DFT results

| crystal | case | functional | result |
|---|---|---|---|
| 6-atom Nb nucleus on a Ta(110) substrate | lowest heaped or upright form | r2SCAN+rVV10 | shortest Nb-Nb distance within the cluster 2.55 Å; shortest distance to a surface Ta atom 2.59 Å; net Bader charge on the cluster -0.24 e; net Hirshfeld spin moment on the cluster 0.0 μB; adhesion energy against the free cluster frozen in this shape (positive if bound) 20.43 eV |
| 6-atom Nb nucleus on a Mo(110) substrate | lowest flat-lying form | r2SCAN+rVV10 | shortest Nb-Nb distance within the cluster 2.70 Å; shortest distance to a surface Mo atom 2.52 Å; net Bader charge on the cluster 1.02 e; net Hirshfeld spin moment on the cluster 0.0 μB; adhesion energy against the free cluster frozen in this shape (positive if bound) 24.91 eV |